Computed values

When the intermediate in the aqueous cleavage of the Si-C bond of Si(CH3)(OH)2-CH3 (a cluster model of a low-k organosilicate) by HF (3 further explicit waters, etchant at 1 mol/L, dissociative path; at this point: with the bond broken and nothing in its place) is calculated with B3LYP-D4/C-PCM, the Si-C distance (bond to the leaving group) is 3.222 Å.
We ran B3LYP-D4/C-PCM on the fourth transition state in the aqueous cleavage of the Si-C bond of Si(OH)F2-CH3 (a cluster model of a low-k organosilicate) by F⁻ with NH4⁺ (3 further explicit waters, etchant at 1 mol/L, its parts already together, associative path; at this point: Si-C breaks and H transfer) and found that its Si-C distance (bond to the leaving group) is 2.177 Å and its magnitude of the imaginary frequency is 1503 cm-1.
When the second transition state in the aqueous cleavage of the Si-C bond of Si(OH)F2-CH2SiH3 (a cluster model of SiC or SiCO) by water (helped by NH3) (3 further explicit waters, etchant at 1 mol/L, associative path; at this point: Si-C breaks and H transfer) is calculated with B3LYP-D4/C-PCM, the Si-C distance (bond to the leaving group) is 2.748 Å and the magnitude of the imaginary frequency is 437 cm-1.
We ran B3LYP-D4/C-PCM on the first intermediate in the aqueous cleavage of the Si-C bond of SiF3-C6H5 (a cluster model of a low-k film, as made or after a plasma) by OH⁻ (3 further explicit waters, etchant at 1 mol/L, associative path; at this point: adduct) and found that its Si-C distance (bond to the leaving group) is 1.872 Å, its Si-O distance (new bond) is 1.681 Å and its angle between the new bond and the bond to the leaving group is 121 degrees.
When the first transition state in the aqueous cleavage of the Si-C bond of Si(OSiH3)(OH)2-CH3 (a cluster model of a low-k organosilicate) by water (helped by ethylenediamine) (3 further explicit waters, etchant at 1 mol/L, associative path; at this point: Si-O forms and H transfer) is calculated with B3LYP-D4/C-PCM, the Si-C distance (bond to the leaving group) is 1.868 Å, the magnitude of the imaginary frequency is 669 cm-1, the Si-O distance (forming bond) is 2.066 Å and the angle between the forming bond and the bond to the leaving group is 86 degrees.
When the first TS of aqueous Si–C bond scission in the low-k OSG cluster model Si(OH)₃–CH₃ by HF (2 further explicit waters, etchant at 1 mol/L, associative path; at this point: Si-F forms and 2 H transfers) is calculated with B3LYP-D4/C-PCM, the Si-C distance (bond to the leaving group) is 1.871 Å, the magnitude of the imaginary frequency is 530 cm-1, the Si-F distance (forming bond) is 1.891 Å and the angle between the forming bond and the bond to the leaving group is 87 degrees.